Computed values

| formula | space group | system | theory | calculated band gap [eV] |
|---|---|---|---|---|
| Nb5Ta4 | P-3m1 | on the lattice of Ta4W5 | HISS | 0.00 |
| Li3Fr2IBr4 | Cm | - | hybrid DFT (HSE06) | 4.58 |